Simulation summary

[r2SCAN+rVV10//rev-vdW-DF2] the reaction 5 Mo(CO)6(g) + 3/2 Si2Cl6(g) + 9/2 H2(g) → Mo5Si3(s) + 30 CO(g) + 9 HCl(g) (remark: this method missed its lab check, putting depositions too far uphill): ΔE_elec of reaction = 29.84 eV, Gibbs reaction energy at 200 °C, all gases at 1 bar each = 8.89 eV, Gibbs reaction energy at 300 °C, all gases at 1 bar each = 4.88 eV, Gibbs reaction energy at 400 °C, all gases at 1 bar each = 0.93 eV
[r2SCAN-D4//ωB97X-D3(BJ)] post-reaction complex for the gas-phase ligand metathesis WHF5 + AlH3 → WH2F4 + AlH2F, spin singlet (remark: not checked against measurements): enthalpy relative to the separated reactants at 298 K = -232.5 kJ/mol
[RPBE//rev-vdW-DF2] the reaction CH3CCHC(CH3)O* → CH3CCHCCH3* + O* on Al/Cu-terminated θ-CuAl2(101) (remark: not checked against measurements; the surface itself rearranges): reaction energy with each species adsorbed separately = -1.07 eV
[r2SCAN+rVV10] HfO2 + 12.5 at.% Y (cation basis), orthorhombic Pbca, antipolar, with 3.12% of O sites empty to balance the dopant charge, on a (111) polar-phase template at 0% epitaxial strain, in its own energetically favored orientation, one Hf28Y4O62 quasirandom configuration (remark: not checked against measurements): computed bandgap energy (counting any defect levels) = 4.36 eV
[r2SCAN+rVV10 with HSE06 band edges + a hydrogenic model with r2SCAN's band mass] Bi3SbTe6 (R-3m), iodine-on-tellurium substitution (I_Te), ordered alloy, Wyckoff position 3a, coordinated by 6 Bi at an average distance of 3.26 Å (remark: spin-orbit coupling matters here, and is left out; this method missed its lab check): E(+1/0) - E_VBM = 0.70 eV, E_CBM - E(+1/0) = 0.00 eV
[transition-state theory on r2SCAN+rVV10] GeSe2 in the amorphous state, reaction Se-Se + HCl → Se-Cl + H-Se of one molecule with one Se-Se bond, representative 2.35 Å Se–Se bond, attacked Se with 1 Se + 1 Ge neighbours, leaving Se with 1 Se + 1 Ge at 96° to the bond (remark: not checked against measurements; a learned potential made the glass; other bonds change too; the highest of 2 saddles; the attacked bond doesn't fully break; no tunnelling or back reaction): common logarithm of the preexponential factor A in s⁻¹ (T = 900 °C, zero-point contribution included) = 13.1
[r2SCAN meta-GGA] non-crystalline Ga-Zn oxide of metal composition Ga:Zn = 5:1, Ga atom (bonded to 5 O; 3.34 Å from the defect) at an O vacancy holding one H (charge +1; as H on metal; the missing O was bonded to 3 Ga; nearest metals Ga at 1.6 Å, Ga at 2.0 Å, Ga at 3.0 Å, Ga at 3.1 Å and Zn at 3.3 Å) (remark: such values missed their lab check; a learned potential made the glass; includes a lasting rearrangement of the glass): ⁷¹Ga quadrupolar coupling constant C_Q = -17.6 MHz, quadrupolar asymmetry parameter ηQ = 0.84
[r2SCAN meta-GGA] hexagonal La2O3 (P-3m1), complex formed by a silicon-on-lanthanum substitution and a nitrogen-on-oxygen substitution (Si_La–N_O), charge +3, at a 4-fold site of O, C1 symmetry, local vibrational mode: the 5th highest of 5, shared by the defect's N and Si: proportion of the vibrational mode's kinetic energy localised on the nitrogen of the defect = 0.60, proportion of the vibrational mode's kinetic energy localised on the silicon of the defect = 0.24, mode kinetic energy fraction on O at 1.63 Å from the defect Si atom (higher value of 2 such neighbors) = 0.04, fraction of the mode's kinetic energy on one O atom 1.37 Å from the defect N atom = 0.04, fraction of the mode's kinetic energy on an O atom 1.63 Å from the defect's Si (smaller fraction of 2 such atoms) = 0.04, angle between the c axis and the displacement of the defect N atom = 76 degrees